Calculated properties

## one-monolayer-thick SnS nanosheet adopting the SnS structure type, biaxial strain of -2%, optimized from a polar starting geometry
DFT (LDA) results
remark: not checked against measurements; it has no polar well
Ev vs. top-surface vacuum level: -4.628 eV
CBM energy referenced to the top-surface vacuum level: -3.544 eV

## Mg at the Σ9 (114)[1-10] symmetric tilt grain boundary in bcc Mo, most stable site, one solute atom per 0.84 nm²
DFT (r2SCAN) results
shortest Mg–Mo interatomic distance involving the solute: 2.81 angstrom
Bader charge of the Mg solute: 1.57 e
Voronoi cell volume of the Mg solute: 20.1 Å3

## Si(CH3)(OH)2–OSiH3 + HF·H3O⁺ (aqueous Si–O cleavage, low-k OSG cluster model), reactants plus 3 explicit H2O, preformed etchant complex conc. 1 M, associative mechanism
ωB97M-V/SMD//B3LYP-D4 results
remark: this method missed its lab check
ΔG‡ at 25 °C (maximum rise in G from the reactants or any prior minimum): 62.9 kJ mol⁻¹
log10(k_Eyring/s⁻¹) per bond at 25 °C with 1 mol/L pre-associated etchant: 1.8

## gaseous [NiCl2]2
ωB97M(2)//PBE0-D3(BJ) results
remark: a ground state's spin is unsure
energy of the quintet relative to the singlet: 2.3 kJ/mol

## SnO2:Br (P42/mnm, 3.12% of the O sublattice, [Br] = 1.7×10²¹ cm⁻³), periodic array of neutral dopants, at the undoped r2SCAN lattice, site symmetry m, no spin-orbit coupling
DFT (r2SCAN) results
remark: the same calculation in HSE06 missed its lab check; another form is close in energy, and other methods may prefer it
theoretical bandgap shift of the undoped host with the same number of added electrons and a uniform compensating background: -0.012 eV
optical gap widening in a charged cell of the undoped host with as many extra electrons and a uniform positive background: 1.813 eV
electron optical effective mass (undoped host, same electron concentration, jellium background): 0.453 m₀
intraband plasma frequency of the pure host at equal electron doping with a homogeneous neutralizing background: 2.29 eV

## adsorbed Ni monomer on clean W2N(001) in the tetragonal β-Mo2N-type phase
transition-state theory on rev-vdW-DF2 results
remark: the same calculation in r2SCAN+rVV10 missed its lab check on barriers; the adatom is metastable, as it's lower once it enters or rearranges the surface; the surface is metastable, as it has a lower form
jump rate per path along the easiest diffusion direction at 25 °C: 1.8e-06 s⁻¹
jump rate per path along the easiest diffusion direction at 100 °C: 0.0074 s⁻¹
jump rate per path along the easiest diffusion direction at 250 °C: 98 s⁻¹
jump rate per path along the easiest diffusion direction at 400 °C: 19000 s⁻¹

## amorphous InGaZnO4, O atom (neighbours Ga at 1.86 Å (which has 5 O), Ga at 1.88 Å (4 O), In at 2.31 Å (4 O), In at 2.42 Å (6 O); 3.77 Å from the defect) at an O vacancy (charge 0; the missing O was bonded to 3 In and 1 Zn; nearest metals In at 1.7 Å, Zn at 1.7 Å, In at 2.3 Å, In at 2.6 Å and Ga at 3.6 Å)
r2SCAN ΔSCF results
remark: not checked against measurements; a learned potential made the glass
EB(O 1s) − ⟨EB(O 1s, defect-free film)⟩: 0.27 eV

## Mo(N(CH3)2)3(NH3) adsorbed on Mo/N-terminated β-Mo2N(001)
optB88-vdW//rev-vdW-DF2 results
remark: the same calculation in rev-vdW-DF2 missed its lab check
formation energy referenced to solid Mo and gas-phase CH4, NH3 and H2: 2.33 eV